Q: What does B3LYP-D4/C-PCM with no outer waters give for [Co(OH)₂(H₂O)₄] in water (octahedral coordination, spin quartet)?
A: The Co–O(hydroxide) bond distance is 1.964 Å, the shortest Co–O(water) distance is 2.294 Å and the longest Co–O(aqua) distance is 2.299 Å.